DFT results

| Crystal | Symmetry | Method | Result |
|---|---|---|---|
| Ca2AgIn | #51 | r2SCAN meta-GGA | electron occupation of the 4d subshell per silver atom 9.9; centroid of the occupied Ag 4d PDOS (E_F = 0) -4.90 eV; electron occupation of the 5s subshell per indium atom 1.6; centroid of the occupied In 5s PDOS (E_F = 0) -5.27 eV; electron occupation of the 5p subshell per indium atom 2.9; centroid of the occupied In 5p PDOS (E_F = 0) -1.60 eV |
| LaNiAuAl5 | #44 | r2SCAN meta-GGA | electron occupation of the 5d subshell per lanthanum atom 2.2; centroid of the occupied La 5d PDOS (E_F = 0) -2.59 eV; electron occupation of the 4f subshell per lanthanum atom 0.2; centroid of the occupied La 4f PDOS (E_F = 0) -1.60 eV; electron occupation of the 3d subshell per nickel atom 8.9; centroid of the occupied Ni 3d PDOS (E_F = 0) -2.47 eV |
| Ta7Mo | #166 | r2SCAN meta-GGA | electron occupation of the 5d subshell per tantalum atom 4.0; centroid of the occupied Ta 5d PDOS (E_F = 0) -1.81 eV; electron occupation of the 4d subshell per molybdenum atom 5.3; centroid of the occupied Mo 4d PDOS (E_F = 0) -1.90 eV |
| Sr2Pd6Ge | #12 | r2SCAN meta-GGA | electron occupation of the 4d subshell per palladium atom 9.5; centroid of the occupied Pd 4d PDOS (E_F = 0) -2.75 eV; electron occupation of the 4s subshell per germanium atom 1.5; centroid of the occupied Ge 4s PDOS (E_F = 0) -9.27 eV; electron occupation of the 4p subshell per germanium atom 2.8; centroid of the occupied Ge 4p PDOS (E_F = 0) -3.81 eV |